Compound, Symmetry, Functional, Computed lowest direct G₀W₀ quasiparticle gap including SOC [eV], Computed difference between the direct and fundamental band gaps (G0W0+SOC) [eV]
PtSiSb, Pbca, G0W0 from r²SCAN (with r²SCAN's spin-orbit coupling added), 0.53, 0.17
Ag2BeSiS4, I-4, G0W0 from r²SCAN (with r²SCAN's spin-orbit coupling added), 3.70, 0.14
Rb2InGe4As7, Cm, G0W0 from r²SCAN (with r²SCAN's spin-orbit coupling added), 1.15, 0.05
CaSbF5, Cmcm, G0W0 from r²SCAN (with r²SCAN's spin-orbit coupling added), 8.23, 0.10